compound & symmetry & theory & result \\
\hline
Pd8TeSe2 & C2/m, monoclinic & r2SCAN & formation energy -0.18 eV per atom \\
NaClO2 & C2/c, monoclinic & r2SCAN & electron effective mass in a direction tilted 4 degrees from the a axis 0.83 m_e; effective electron mass in the b direction 1.0 m_e; effective electron mass at 4° to the ab-plane normal 1.9 m_e \\